Crystal; Space group; System; Method; Result
ZnTiO₃; Pm-3m, cubic; at a pressure of 3 GPa; MACE-MPA-0 (machine-learned potential); volume 11.2 Å³ per atom
γ-TiH; P4₂/mmc, tetragonal; -2.4% (001) biaxial strain; TPSS; mean Fermi velocity 2.658 10⁵ m/s